Computed values

formula & case & functional & remark & result \\
\hline
amorphous indium-gallium oxide (2:1 In:Ga) & In atom (bonded to 5 O; to 6 O without the defect; 2.47 Å from the defect) at an O vacancy (charge +2; the missing O was bonded to 4 In; nearest metals In at 2.3 Å, In at 2.3 Å, In at 2.5 Å, In at 2.7 Å and Ga at 3.8 Å) & HSE06 on r2SCAN geometries & such values missed their lab check, which had only other elements; a learned potential made the glass & ¹¹⁵In nuclear quadrupole coupling constant (C_Q) 233 MHz \\
amorphous indium-zinc oxide (5:1 In:Zn) & In atom (neighbours O at 2.07, 2.17, 2.19 and 2.20 Å; H at 1.87 Å; nearest metal In at 3.04 Å; 1.87 Å from the defect) at interstitial H (charge -1; as H on metal; nearest metals In at 1.9 Å, In at 2.0 Å, Zn at 2.7 Å, In at 3.2 Å and In at 3.4 Å) & r2SCAN & such values missed their lab check, which had only other elements; a learned potential made the glass; usually not the lowest form at this charge & ¹¹⁵In nuclear quadrupole coupling constant (C_Q) 251 MHz; quadrupole asymmetry parameter η 0.67 \\
amorphous In-Zn oxide (In:Zn = 2:1) & In atom (bonded to 6 O at 2.12 to 2.28 Å), defect-free, quenched sample 4 & r2SCAN & such values missed their lab check, which had only other elements; a learned potential made the glass & ¹¹⁵In nuclear quadrupole coupling constant (C_Q) 134 MHz; quadrupole asymmetry parameter η 0.51 \\
amorphous In-Ga-Zn oxide (In:Ga:Zn = 3:2:1) & In atom (bonded to 6 O; 3.95 Å from the defect) at an O vacancy holding one H (charge -1; as H on metal; the missing O was bonded to 2 In, 1 Ga and 1 Zn; nearest metals Zn at 1.8 Å, Ga at 2.0 Å, In at 2.2 Å, In at 2.6 Å and In at 3.3 Å) & r2SCAN & such values missed their lab check, which had only other elements; a learned potential made the glass; it may ionize in a larger cell; metals trap two of the electrons, and in HSE06 such forms are almost never as stable as charge +1; includes a lasting rearrangement of the glass & ¹¹⁵In nuclear quadrupole coupling constant (C_Q) 147 MHz; quadrupole asymmetry parameter η 0.72 \\